First-principles data

Calculations on Ag3LiSe4Ti [P-43m, No. 215] with GGA-PBEsol yield an E_form of -0.60 eV/atom.

Calculations on MoS4Zr [Pmmn, No. 59] with vdW-DF2 (remark: doubtful: it includes the strain energy of another functional's geometry) yield an E_form of -1.18 eV/atom.

With GGA-PBEsol, we obtain for LaMgPd2Si [I-4m2, No. 119] an E_form of -0.71 eV/atom.

Calculations on BaGaOP [P3m1, No. 156] with PBEsol+D3(BJ) yield an E_form of -1.55 eV/atom.

With DFT-LDA, we obtain for AsGa5PSb3 [R3m, No. 160] an E_form of -0.16 eV/atom.

Calculations on CN2Nb2Ti [P3m1, No. 156] with BEEF-vdW yield an E_form of -0.85 eV/atom.

Calculations on CdMgS4Zn2 [Cm, No. 8] with HSE yield an E_form of -1.06 eV/atom.

With HSE, we obtain for AgIn2Ir [Pmmm, No. 47] (remark: doubtful: it includes the strain energy of another functional's geometry) an E_form of -0.08 eV/atom.

Calculations on HfPtSe6Ti [P3m1, No. 156] with BEEF-vdW yield an E_form of -0.91 eV/atom.

With DFT-LDA, we obtain for CdHgSSe [Pmm2, No. 25] an E_form of -0.43 eV/atom.

With GGA-PBEsol, we obtain for Ba3BrCl5 [Amm2, No. 38] an E_form of -2.59 eV/atom.

Calculations on Cd6S2Se3Te [P3m1, No. 156] with DFT-LDA (remark: doubtful: it includes the strain energy of another functional's geometry) yield an E_form of -0.52 eV/atom.

With DFT-LDA, we obtain for F8HfSn2 [C2/m, No. 12] an E_form of -3.16 eV/atom.

With GGA-PBEsol, we obtain for Cu2AuSn2 [P3m1] an E_form of -0.01 eV/atom.

Measurements on Al2O3 (phase not stated) find a formation enthalpy of -1676 kJ/mol (298.15 K). With GGA-PBEsol, we obtain for aluminium oxide (Al2O3) [R3m, No. 160] an E_form of -3.00 eV/atom.

Calculations on GeZn [Cmc21, No. 36] with r²SCAN yield an E_form of 0.24 eV/atom.

Calculations on Nb2Si2W [P4/mbm, No. 127] with HSE yield an E_form of -0.58 eV/atom.

With r²SCAN, we obtain for Cr6O [P-31m] an E_form of 0.16 eV/atom.

With AM05, we obtain for HfRu3Sc2Si3 [Amm2, No. 38] an E_form of -0.97 eV/atom.

Calculations on CaF8Pb3 [Pm-3m, No. 221] with GGA-PBEsol yield an E_form of -2.75 eV/atom.

With WC, we obtain for C8PbSi7 [P-4m2, No. 115] (remark: doubtful: it includes the strain energy of another functional's geometry) an E_form of 0.03 eV/atom.

With r²SCAN, we obtain for MgSSeSn [C2/m, No. 12] an E_form of -0.93 eV/atom.

Calculations on Ge4IrMn2RuY2 [C222, No. 21] with GGA-PBEsol yield an E_form of -0.64 eV/atom.

Calculations on C2CuInTi4 [P-6m2, No. 187] with SCAN yield an E_form of -0.65 eV/atom.